Calculated properties

Q: What does r2SCAN+rVV10 give for InTeI (space group P21/c) (remark: without LO-TO splitting)?
A: The top zone-centre optical mode is 191 cm^-1.

Q: What does r2SCAN and r2SCAN+rVV10 give for AuIn5Te8 (space group C2)?
A: The highest polar LO phonon frequency is 188 cm^-1.

Q: What does DFT-r2SCAN give for Cu2GaAlSe4 (space group I-42m)?
A: The square root of the c-axis mean-square displacement (MSD) of Cu at 298 K is 0.128 Å, the rms displacement of Cu perpendicular to c at 298 K is 0.127 Å, the square root of the c-axis mean-square displacement (MSD) of Ga at 298 K is 0.098 Å, the rms displacement of Ga perpendicular to c at 298 K is 0.098 Å, the square root of the c-axis mean-square displacement (MSD) of Al at 298 K is 0.099 Å and the rms displacement of Al perpendicular to c at 298 K is 0.095 Å.

Q: What does DFT-r2SCAN give for NaY(PO4)F (space group C2/m)?
A: The ω_max is 1177 cm^-1, the highest LO phonon frequency at Γ is 1177 cm^-1, the first moment of the normalized phonon density of states is 409 cm^-1, the ΘD from the first moment of the phonon DOS is 785 K, the widest gap in the phonon density of states is 344 cm^-1 and the zero-point energy is 76.1 meV atom⁻¹.

Task: estimate the r2SCAN+rVV10 and r2SCAN result for BaAg2GeSe2S2 (space group C2).
Answer: wavenumber of the most intense Raman band 245 cm^-1, % of total integrated Raman intensity in the dominant peak 30, differential Raman cross section per unit volume of the strongest line 2200 ×10⁻⁹ per cm per sr, total Raman scattering efficiency 7400 ×10⁻⁹ per cm per sr and mean ε∞ 6.55

Task: estimate the DFT-r2SCAN result for ScSeS (space group C2/m) (T/K = 300).
Answer: median vg (heat carriers, highest-κ direction) 2.2 km s⁻¹ and median lifetime of the phonons responsible for heat conduction along the easiest heat-flow direction 11 ps

Task: estimate the DFT-r2SCAN result for ordered Ba0.5Sr0.5TiN2 (space group P4mm) (T/K = 600).
Answer: third-order force as a percentage of the second-order force for classical thermal displacements 19, Γ_4ph as a percentage of Γ_total for heat-carrying phonons 13 and percentage of κ_lat carried by phonon coherences 10

Task: estimate the r2SCAN+rVV10 result for BaSr5Te6 (space group C2/m).
Answer: average on-site force constant of Ba 71 N/m, average on-site force constant of Sr 60 N/m and average on-site force constant of Te 65 N/m

Task: estimate the DFT-r2SCAN result for BaNbF7 (space group P2_1/m).
Answer: theoretical band gap 5.44 eV

Q: What does DFT-r2SCAN give for AuInO2 (space group R-3m)?
A: The optical permittivity ε_opt is 5.84, the ionic contribution to the dielectric constant is 3.31, the optical index n is 2.42, the birefringence is 0.205, the sub-gap reflectivity R is 0.172 and the αel is 8.70 Å³ per formula unit.

Task: estimate the r2SCAN with spin–orbit coupling result for SrYCuTe2Se (space group Cmcm) (remark: The undoped crystal's own electrons and holes change the coefficient by 10 μV/K or more up to 10¹⁸ per cm³ at 900 K, and the second set's often at heavier doping and lower temperature too. Those values hang on the gap, and on giving electrons and holes the same relaxation time. r2SCAN usually makes a gap too narrow. HSE06 gives these bands a gap of 1.10 eV).
Answer: intrinsic σ/τ at 600 K 0.0021 ×10¹⁸ per Ω m s and intrinsic σ/τ at 900 K 0.046 ×10¹⁸ per Ω m s

Q: What does HSE06 with spin–orbit coupling give for holes in Zr2TiSe6 (space group C2/m)?
A: The thermopower S with 1e+18 carriers/cm³ at room temperature is 393 μV K⁻¹, the thermopower S with 1e+19 carriers/cm³ at room temperature is 214 μV K⁻¹, the thermopower S with 1e+20 carriers/cm³ at room temperature is 95 μV K⁻¹ and the thermopower S with 1e+21 carriers/cm³ at room temperature is 27 μV K⁻¹.

Task: estimate the r2SCAN+rVV10 result for Ba2SnSb2 (space group Cmc21).
Answer: first moment of the normalized phonon density of states 89 cm^-1, ΘD from the first moment of the phonon DOS 170 K, widest gap in the phonon density of states 11 cm^-1, zero-point energy 16.5 meV atom⁻¹ and mass-specific isochoric heat capacity at 298 K 0.192 J g⁻¹ K⁻¹

Q: What does DFT-HSE06 give for CuGaTeSe (space group Cc)?
A: The optical permittivity ε_opt is 8.77, the optical index n is 2.96, the birefringence is 0.046, the sub-gap reflectivity R is 0.245 and the αel is 16.6 Å³ per formula unit.

Q: What does DFT-r2SCAN give for Sr4Zn3F14 (space group P-62m)?
A: The percent change in lattice parameter a per 1% change in volume is 0.37 and the relative change in cell parameter c (%) for a relative volume change of 1% is 0.27.

Task: estimate the HSE06 with spin–orbit coupling result for holes in ordered Ba0.5Sr0.5Nb2O6 (space group P4/mmm).
Answer: thermopower S with 1e+18 carriers/cm³ at 600 K 817 μV K⁻¹, thermopower S with 1e+19 carriers/cm³ at 600 K 619 μV K⁻¹, thermopower S with 1e+20 carriers/cm³ at 600 K 420 μV K⁻¹ and thermopower S with 1e+21 carriers/cm³ at 600 K 222 μV K⁻¹

Task: estimate the DFT-r2SCAN result for ordered CaSn0.75Ge0.25N2 (space group R-3m).
Answer: average on-site force constant of Ca 147 N/m, average on-site force constant of Sn 279 N/m, average on-site force constant of Ge 160 N/m and average on-site force constant of N 182 N/m

Q: What does r2SCAN+rVV10 give for Cs2NaYSb2 (space group Ibam) (remark: without LO-TO splitting)?
A: The top zone-centre optical mode is 203 cm^-1.

Task: estimate the DFT-r2SCAN result for LaRu2Ge2 (space group I4/mmm).
Answer: highest phonon energy ħω_max 35 meV

Task: estimate the r2SCAN and r2SCAN+rVV10 result for BiSb7Te12 (space group C2/m).
Answer: highest polar LO phonon frequency 162 cm^-1

Task: estimate the r2SCAN+rVV10 result for trigonal Ge2Sb2Te5.
Answer: vibrational free energy F_vib at T = 50 K 17 meV atom⁻¹, vibrational free energy F_vib at T = 100 K 9 meV atom⁻¹, vibrational free energy F_vib at T = 200 K -22 meV atom⁻¹, vibrational free energy F_vib at T = 298 K -65 meV atom⁻¹, vibrational free energy F_vib at T = 600 K -240 meV atom⁻¹ and vibrational free energy F_vib at T = 1000 K -533 meV atom⁻¹

Q: What does r2SCAN+U and HSE06 give for α-MnMoO4-type CrVO4?
A: The optical permittivity ε_opt is 4.70, the ionic contribution to the dielectric constant is 5.00, the optical index n is 2.17, the birefringence is 0.014, the sub-gap reflectivity R is 0.136 and the αel is 9.31 Å³ per formula unit.

Task: estimate the r2SCAN+rVV10 result for GeS (space group P21/m) (at 600 K).
Answer: a-axis lattice thermal conductivity 1.7 W/(m·K), b-direction phonon thermal conductivity kph 3.7 W/(m·K) and κL along c 1.1 W/(m·K)

Task: estimate the DFT-r2SCAN result for Sc2In2N (space group R-3m).
Answer: intrinsic resistivity at 300 K 22.0 μΩ-cm